First-principles data

Q: What does rev-vdW-DF2 give for an ordered monolayer of the aminosilane C6H17NSi (O-H* + R-SiMe2(NMe2) → O-SiMe2R* + HNMe2, R = ethyl) on α-SiO2(0001) (quartz) bearing 9.7 geminal Si-OH groups per nm² (3.25 molecules per square nanometre, with 2 in the computational cell)?
A: The mean number of surface anchoring bonds is 1 per molecule and the average Si–O bond length (molecule–surface) is 1.69 angstrom.